Crystal; System; Method; Remark; ICOHP(H-Si), mean for added H bonded to 1 Si [eV]; Average covalent bond order ICOBI between H and Si for newly added H bonded to 1 Si
HCl-dosed-and-adsorbed Si(100)(2×1)-H (one H atop each dimer atom, 5.1 HCl taken up per nm²); 1.18 nm² slab cell; r2SCAN+rVV10; "a rebuilt layer, which a real surface needn't reach; from a provisional projection"; -6.06; 0.93